Computed values

Crystal; Symmetry; Functional; Remark; Formation energy [eV/atom]
NaAuBaSe2; #13; AM05; doubtful: it includes the strain energy of another functional's geometry; -1.2
NbW3Ti2C3; #156; GGA-PBEsol; -; -0.4
AgSnI3; #1; GGA-PBEsol; -; -0.5
WHf3S8; P-6m2; DFT-LDA; -; -1.3